Calculated properties

r2SCAN meta-GGA run on VInSn₄ (space group #124) finished: enthalpy of formation = 0.06 eV atom⁻¹